Q: What does HSE06 (relaxed in HSE06) give for the O-site F dopant in a-InGaZnO4 (270 K/ps quench) (O site, first shell in the undefected cell: 2 Zn at 1.87, 1.98 Å + 2 In at 2.08, 2.22 Å) (remark: a learned potential made the glass; not checked against measurements; one site in one model)?
A: The Fermi level, counted upwards from the conduction band minimum, at which the ion takes two electrons and parts into a neutral O vacancy and a distant ion (charge +1) is 0.67 eV.

Q: What does HSE06 give for F on O's site in amorphous In-Ga-Zn oxide (In:Ga:Zn = 5:1:6) (at an O site originally bonded to Zn at 2.02 Å, In at 2.14 Å, Zn at 2.24 Å, In at 2.36 Å) (remark: a learned potential made the glass; not checked against measurements; one site in one model)?
A: The Fermi level, counted upwards from the conduction band minimum, at which the ion takes two electrons and parts into a neutral O vacancy and a distant ion (charge +1) is 0.67 eV.

Q: What does HISS give for F on O's site in amorphous In2O3 (at an O site originally bonded to In at 2.06 Å, In at 2.13 Å, In at 2.21 Å, In at 2.44 Å) (remark: a learned potential made the glass; not checked against measurements; one site in one model)?
A: The Fermi level, counted upwards from the conduction band minimum, at which the ion takes two electrons and parts into a neutral O vacancy and a distant ion (charge +1) is 0.16 eV.

Task: estimate the HSE06 (relaxed in HSE06) result for fluorine incorporated in place of oxygen in an amorphous oxide of In, Ga and Zn in the atomic ratio 2:1:3 (O site, first shell in the undefected cell: 2 Zn at 1.94, 1.97 Å + 2 In at 2.12, 2.27 Å) (remark: a learned potential made the glass; not checked against measurements; one site in one model).
Answer: Fermi level, counted upwards from the conduction band minimum, at which the ion takes two electrons and parts into a neutral O vacancy and a distant ion (charge +1) 0.50 eV

Q: What does HSE06 (relaxed in HSE06) give for the F_O defect in a-In-Ga-O (In/Ga = 1/2) (at an O position whose bonds measured 1.81 and 1.86 Å to Ga and 2.06 Å to In before the defect was introduced) (remark: a learned potential made the glass; not checked against measurements; one site in one model)?
A: The Fermi level, counted upwards from the conduction band minimum, at which the ion takes two electrons and parts into a neutral O vacancy and a distant ion (charge +1) is 0.29 eV.

Q: What does HISS give for chlorine incorporated in place of oxygen in an amorphous oxide of In, Ga and Zn in the atomic ratio 1:3:6 (O site with Ga–O = 1.84 Å and Zn–O = 1.99, 2.01, 2.07 Å before defect formation) (remark: a learned potential made the glass; not checked against measurements; one site in one model)?
A: The Fermi level, counted upwards from the conduction band minimum, at which the ion takes two electrons and parts into a neutral O vacancy and a distant ion (charge +1) is 0.04 eV.